Calculated properties

Sn2RuSe6 in #139
functional: r2SCAN+rVV10
net magnetic moment μ: 0.00 μB/atom

Al4TaNb3O16 in P2
functional: r2SCAN
bulk modulus B: 222 GPa

Ca3Cr2O7 in #36
functional: r2SCAN+U
mean atomic volume: 11.3 Å³/atom

Co2Mo5N8 in P2/m
functional: r2SCAN
elastic shear modulus: 161 GPa
elastic modulus: 405 GPa

InAlSe2S in P61
functional: r2SCAN+rVV10
E_form: -0.92 eV/atom

Cu5SeS4 in I4/mmm
functional: r2SCAN+rVV10
calculated electronic band gap: 0.00 eV

Ni4Pd5 in #139
functional: r2SCAN
E_form: 0.03 eV/atom

Ga4Si in #13
functional: r2SCAN
net magnetic moment μ: 0.00 μB/atom

TbTiVN4 in Pnma
functional: r2SCAN
mean atomic volume: 12.1 Å³/atom

Mn2Co4GeP in #141
functional: r2SCAN
maximum local magnetic moment: 3.26 Bohr magnetons
magnetization: 1.44 T
spin polarization ratio at the Fermi energy (absolute value): 100 %
magnetic energy difference ΔE = E_other − E_FM (lowest-energy other order): 205 meV per magnetic atom

Pt3SnSe6 in #156, spin-unpolarized
functional: r2SCAN+rVV10
mean atomic volume: 21.6 Å³/atom

RuIrO3(TeO3) in #4
functional: r2SCAN+rVV10
maximum local magnetic moment: 0.75 Bohr magnetons
magnetization: 0.00 T
spin polarization ratio at the Fermi energy (absolute value): 0.00 %
magnetic energy difference ΔE = E_other − E_FM (lowest-energy other order): -57 meV per magnetic atom

La2ZnRhSe6 in #1
functional: r2SCAN+rVV10
E_form: -1.45 eV/atom

Co3Ru4Al in Im-3m
functional: r2SCAN
theoretical density: 9.72 g/cm^3
energy above the convex hull of competing phases: 171 meV/atom
energy of cohesion: 5.38 eV/atom
Fermi-level density of states: 0.97 per eV per atom

Mg2ScNbO6 in R3
functional: HSE06
calculated min. direct gap: 5.54 eV

RbGdRuH6 in #216
functional: r2SCAN
mean atomic volume: 11.8 Å³/atom

CdNiO2 in #166
functional: r2SCAN+U
energy above the convex hull of competing phases: 68 meV/atom

Zn3SnO5 in #26
functional: r2SCAN+rVV10
mean atomic volume: 11.6 Å³/atom

Cr4CH3 in #166
functional: r2SCAN
calculated electronic band gap: 0.00 eV

TaVC2 in R-3m
functional: r2SCAN
theoretical density: 10.49 g/cm^3
energy above the convex hull of competing phases: 62 meV/atom
Fermi-level density of states: 0.35 per eV per atom

Mg2VO3 in #11
functional: r2SCAN+U
elastic shear modulus: 125 GPa
elastic modulus: 302 GPa

SmYMn2AlGe2Si in #38
functional: r2SCAN
theoretical density: 5.93 g/cm^3
energy above the convex hull of competing phases: 50 meV/atom
Fermi-level density of states: 0.41 per eV per atom

Ru2VO6 in P-421m
functional: r2SCAN+U
mean atomic volume: 10.3 Å³/atom

YZn2 in #74
functional: r2SCAN
mean atomic volume: 19.7 Å³/atom